Calculated properties

| crystal | system | method | remark | result |
|---|---|---|---|---|
| amorphous SiO2 with 4.1 OH/nm² | triisobutylaluminium adsorbed on a full inhibitor layer of (dimethylamino)trimethylsilane (bound by SiMe3(NMe2) + H* → SiC3H9* + C2H7N; 2.8 per nm²), less one molecule per cell,, 1.45 nm² supercell | HSE06-D3(BJ)//r²SCAN+rVV10 | not checked against measurements; one patch of a glass that a learned potential made; the slab has a lower form | energy of molecular adsorption, with negative values meaning bound -1.11 eV |
| product state of Ru(chd)(CO)3 → Ru(chd)(CO)2* + CO on amorphous HfO2 with 6.7 OH per nm² | reaction Ru(chd)(CO)2* + H2 → RuH(CO)2(chd·H)* (and then RuC8H10O2 leaves to the gas), 1.19 nm² periodic slab, gas held at 10 Pa | transition-state theory on r²SCAN+rVV10 | not checked against measurements; a higher saddle may lie on the way; a lower path may exist; an upper limit; one patch of a glass that a learned potential made | log10 of the net rate per site in s⁻¹ at 150 °C, ignoring competing reactions -5.5; log10 of the net rate per site in s⁻¹ at 250 °C, ignoring competing reactions -3.7; log10 of the net rate per site in s⁻¹ at 350 °C, ignoring competing reactions -2.5; log10 of the net rate per site in s⁻¹ at 450 °C, ignoring competing reactions -1.6 |
| bare W(110) | reaction MoF6 → MoF5* + F* at a full inhibitor layer of ethanol (bound by EtOH → C2H5O* + ½ H2; 6.7 per nm²), less one molecule per cell,, 1.48 nm² cell | r²SCAN+rVV10 | not checked against measurements; the inhibitors move aside, over an unknown barrier; the reference layer relaxed to a lower form | ΔE, separated reactants → adsorbed products -3.00 eV |
| bare Ru(0001) | reaction [C3H4F3S]* + HfCl4 → Cl* + [C3H4F3S]HfCl3 at a full inhibitor layer of CF3C2H4SH (bound by CF3C2H4SH → C3H4SF3* + ½ H2; 5.7 per nm²), less one molecule per cell,, 1.57 nm² cell, gas at 10 Pa | transition-state theory on r²SCAN+rVV10 | not checked against measurements; from a constrained structure, not a true saddle; the products lie above the transition state; the reference layer relaxed to a lower form; the separated products may be too high; the top may be a constrained point on the way into the layer; with estimated vibrations | log10 of the net rate per site in s⁻¹ at 150 °C, ignoring competing reactions -2.7; log10 of the net rate per site in s⁻¹ at 250 °C, ignoring competing reactions -2.0; log10 of the net rate per site in s⁻¹ at 350 °C, ignoring competing reactions -1.7 |
| clean Cu(111) | reaction Mn(iPr-amd)2 → C16H33MnN4* + H* (by C-H scission; Mn(iPr-amd)2 = bis(N,N'-diisopropylacetamidinato)manganese), 1.48 nm² periodic slab, gas held at 10 Pa | transition-state theory on rev-vdW-DF2//r²SCAN+rVV10 | this method missed its lab check on sticking probabilities; assumes that the H is carried off; crowded by its periodic images; the adsorbed molecule has a nearly broken bond; with estimated vibrations | log10 of the net rate per site in s⁻¹ at 150 °C, ignoring competing reactions 2.1; log10 of the net rate per site in s⁻¹ at 250 °C, ignoring competing reactions 3.4; log10 of the net rate per site in s⁻¹ at 350 °C, ignoring competing reactions 2.4; log10 of the net rate per site in s⁻¹ at 450 °C, ignoring competing reactions 1.7 |
| pristine (100) surface of TiN | reaction Mo(CO)6 → Mo(CO)5* + CO* at a full inhibitor layer of thiophene (bound by thiophene → C4H3S* + ½ H2; 3.9 per nm²), 1.78 nm² periodic slab, gas held at 10 Pa | transition-state theory on r²SCAN+rVV10 | not checked against measurements; from a constrained structure, not a true saddle; its electronic state is in doubt; the inhibitors move aside, over an unknown barrier; with estimated vibrations | log10(ν / s⁻¹) of the reaction out of the adsorbed state at 250 °C 10.6; log10(k/s⁻¹) from the adsorbed state at 250 °C -14.3 |